| Compound | Space group | System | Functional | Remark | Result | experiment |
|---|---|---|---|---|---|---|
| TiSnSi | C2/c | - | r2SCAN | - | total magnetic moment per atom 0.0 μ_B/atom | - |
| Pb2CrO5 | C2/m | - | HSE06 | - | total magnetic moment per atom 0.0 μ_B/atom | - |
| AgCuInGaTe4 | I-4 | - | r2SCAN's bands fitted to HSE06's (with spin-orbit coupling) | - | band gap used in the calculation (HSE06 with spin-orbit coupling) 0.89 eV | - |
| NaInGeSe4 | P21/c | - | G0W0 with the Wannier-Mott model (from r2SCAN) | with the binding by the Wannier-Mott model | computed optical energy gap from BSE on top of G0W0 2.82 eV; lowest zero-momentum exciton energy EX (G0W0/BSE) 2.82 eV | - |
| CrB-type ScGa | - | - | r2SCAN | - | imaginary part of the interband dielectric function averaged over 800–2500 nm 25.5; volume-normalized absorption cross-section of a small spherical particle in water, averaged over λ = 700–1350 nm 6.5 μm² per μm³; volume-normalized absorption cross-section of a small spherical particle in water, averaged over λ = 400–700 nm 20.2 μm² per μm³ | - |
| Mg2AsN3 | Cmc21 | - | r2SCAN's bands fitted to HSE06's (with spin-orbit coupling) | - | band gap used in the calculation (HSE06 with spin-orbit coupling) 4.10 eV | - |
| lepidocrocite (FeO2H) | Cmcm | (130) facet | r2SCAN+U | perhaps lowered by a distortion | surface energy 0.6 J m-2 | FeO2H (lepidocrocite (γ), Cmcm): mean surface energy 0.62 J/m² (surface enthalpy, unhydrated surface) |
| CaAl2O4 | P21/m | - | r2SCAN | - | E_f -3.3 eV atom⁻¹ | CaAl2O4 (amorphous): formation enthalpy -545 kcal/mol, or -3.38 eV/atom (298 K, glass) |